First-principles data

Calculations on a neutral Al vacancy (next to 2 Cl and 4 Se) in Al2Se2ClBr (space group No. 25) (under -1.2% of biaxial strain in the (001) plane (on the ordered crystal's own axes), 24-atom cell) with PBE+D3(BJ) yield an average displacement of first-nearest-neighbor atoms away from the defect site of -0.024 Å and a maximum host-atom displacement Δr_max of 0.716 Å.
With optB88-vdW, we obtain for a (100) slab of CoPdGe (space group No. 129) (7.1 Å film) a magnetic moment of 0.3 μB/atom.
With PBEsol, we obtain for a (010) slab of Ta2WMoN4 (space group No. 8) (4.6 Å film) a surface energy σ of 1.5 J/m^2.
With PET-OMat-S+D3(BJ) (machine-learned potential), we obtain for ZrTi3N4Cl4 (space group No. 35) a volume of 17 A^3/atom.
With rev-vdW-DF2, we obtain for an isolated sheet of ordered Mo0.5W0.5Te2 (space group No. 12) (2 layers) an electron affinity (EA) of 4.0 eV.
With PBE, we obtain for the (010) surface of AlInGa4P4As2 (space group Cm) (5.9 Å film) a theoretical E_gap of 0.2 eV.
With PBE, we obtain for Sc2InAl2N5 (space group No. 166) a theoretical widest DOS gap near the Fermi level E_F of 0.862 eV and a theoretical energy gap between occupied and unoccupied states of 0.862 eV.
With HSE06@PBE, we obtain for Si2COS (space group No. 9) a theoretical widest DOS gap near the Fermi level E_F of 3.804 eV and a theoretical energy gap between occupied and unoccupied states of 3.804 eV.
With PET-OMat-S (machine-learned potential), we obtain for a neutral Si vacancy in Ni2Si (space group No. 62) (24-atom cell, Ni-rich) an E_f of 0.7 eV.
Calculations on ordered Cd0.5Hg0.5Br2 (space group No. 115) (under +2% of biaxial strain in the (001) plane) with HSE06 yield a theoretical widest DOS gap near the Fermi level E_F of 2.645 eV and a theoretical energy gap between occupied and unoccupied states of 2.645 eV.
Calculations on KRbSr2Cl6 (space group Cmmm) with PBE+D3(BJ)+SOC (remark: doubtful) yield a hole conductivity effective mass (directional harmonic mean) of 1.706 mₑ.
Calculations on an isolated sheet of alpha-MoO3 (1 layer) with rev-vdW-DF2 yield a CBM effective mass of 0.60 mₑ.
Calculations on Al2HfO5 (space group No. 63) with mBJ yield a hole conductivity effective mass (directional harmonic mean) of 1.329 mₑ.
Calculations on Ba2SiGeO6 (space group No. 4) with vdW-DF-cx yield a hole conductivity effective mass (directional harmonic mean) of 5.322 mₑ.
Calculations on Ti2NbAl3 (space group No. 164) with LDA (remark: doubtful: it includes the strain energy of another functional's geometry) yield an enthalpy of formation of -0.3 eV/atom.
With r2SCAN+D3(BJ), we obtain for ordered WS0.25Se1.75 (space group No. 8) a CBM effective mass of 0.54 mₑ.